formula & space group & case & theory & remark & result \\
\hline
OH-terminated α-cristobalite SiO$_{2}$(101) with 4.9 single Si-OH groups per nm² & - & band of the umbrella of CH3 bonded to Si (2 modes per cell) at the reacting site after the step O-H* + SiMe3(OEt) → O-SiMe2(OEt)* + CH4, cell area 1.6 nm² & rev-vdW-DF2 & such values missed their lab check in r2SCAN+rVV10; the product may have lower forms & intensity-weighted mean harmonic frequency 1250 cm^-1 \\
polar orthorhombic hafnium oxide & Pca2$_{1}$ & $\mathrm{Zr_{Hf}}$-$\mathrm{Ti_{Hf}}$, charge -1, spin 1/2, about C1 symmetry, nucleus: Zr with 7 O at 2.04 to 2.30 Å, part of the defect, 3.73 Å from the atom with the most spin & HSE & the electron may be partly the host's own & spin density integrated over the atom's Voronoi cell 0.004 electrons; d-orbital spin population in the atom's PAW sphere 0.003 electrons \\